LAK on r²SCAN geometries gives an O atom (neighbours Ga at 1.94 Å (which has 3 O), Zn at 2.10 Å (4 O), In at 2.22 Å (4 O), In at 2.35 Å (5 O); H at 1.90 Å; 1.9 Å from the defect) at an O vacancy holding two H (charge +1; as two H on metals; the missing O was bonded to 2 In and 1 Ga; nearest metals Ga at 1.7 Å, In at 2.0 Å, In at 2.4 Å, Ga at 3.3 Å and Zn at 3.9 Å) in low-density non-crystalline InGaZnO4 (mass density 4.75 g/cm³) (remark: a learned potential made the glass; the structure isn't a minimum in HSE06; this form is never the stable one in HSE06) an isotropic hyperfine interaction constant of the ¹⁷O nucleus of -98.0 MHz, a ¹⁷O HFC tensor principal value of least magnitude of -63.0 MHz, a ¹⁷O HFC tensor principal value of intermediate magnitude of -63.0 MHz and an oxygen-17 principal hyperfine parameter A of largest magnitude of -170 MHz.